FeNi2BiO6 [R3, No. 146]; r2SCAN+U shifted to the HSE06 gap; refractive index at 589 nm (across c): 2.69; refractive index at 589 nm (along c): 2.60
C17H16O4 [P1, No. 1]; r2SCAN+rVV10; mean Bader charge (C): 0.22 e; mean Bader charge (H): 0.06 e; mean Bader charge (O): -1.15 e
LiTl2SnBr5 [Cmc21]; r2SCAN+rVV10; energy above hull: 18 meV/atom; cohesive energy: 2.99 eV/atom; density: 5.59 g/cm³; formation energy with spin-orbit coupling: -1.038 eV/atom
C14H10F2N2 [P21/c, No. 14]; r2SCAN+rVV10; elastic constant (C46): 4.9 GPa